Formula  System  Functional  Remark  Result
a-SiO2-coated a-InGaZnO4 (model structure 2)  O vacancy with added 2 Cl (charge 0; 1.9 Å into the amorphous InGaZnO4 from the interface; nearest its centre are Cl at 1.4 Å, Zn at 1.7 Å and Zn at 2.1 Å) in a stack  PBEsol on HSE06 geometries  atoms' shifts narrowly missed their lab check; one small model of the interface; includes a wider rearrangement of the stack  initial-state In 3d binding energy shift due to the defect, for a single atom 2.9 Å from the defect centre 0.64 eV; initial-state O 1s binding energy shift due to the defect, for a single atom 3.3 Å from the defect centre 0.08 eV; initial-state O 1s binding energy shift due to the defect, for a single atom 3.4 Å from the defect centre 0.08 eV; initial-state O 1s binding energy shift due to the defect, for a single atom 3.9 Å from the defect centre -0.18 eV; initial-state Si 2p binding energy shift due to the defect, for a single atom 3.9 Å from the defect centre -0.04 eV; initial-state O 1s binding energy shift due to the defect, for a single atom 4.0 Å from the defect centre 0.14 eV
Al2O3 on indium-terminated (001) InP  In dangling bond (backed by two P and one O) (charge +1; 0.9 Å into the InP from the interface; nearest its centre are In at 0.0 Å, O at 2.1 Å and P at 2.5 Å) in a stack  PBEsol on HSE06 geometries  atoms' shifts narrowly missed their lab check; one small model of the interface; includes a wider rearrangement of the stack  defect-induced initial-state In 3d binding-energy shift for one atom 3.6 Å from the defect center (higher-valued of 2 site types at that distance) 0.24 eV; initial-state In 3d binding energy shift due to the defect, for a single atom 3.8 Å from the defect centre 0.31 eV; initial-state O 1s binding energy shift due to the defect, for a single atom 3.9 Å from the defect centre 0.31 eV; initial-state In 3d binding energy shift due to the defect, for a single atom 4.1 Å from the defect centre 0.15 eV; initial-state P 2p binding energy shift due to the defect, for a single atom 4.1 Å from the defect centre 0.20 eV; average initial-state O 1s BE shift due to the defect for the 2 atoms in the lower-valued of 2 groups 4.2 Å from its center 0.21 eV